formula; case; functional; remark; zero-point shift in the most-stable-site solution energy relative to F2(g) [eV]
an extra F atom in amorphous TiN; mean over cells; DFT-r2SCAN; "not checked against measurements; the glass itself settled at a site, which makes this unsure; a most stable site has a host atom moved to another place, and a lower one may have been missed; a cell of the glass isn't fully settled; a learned potential made the glass"; 0.02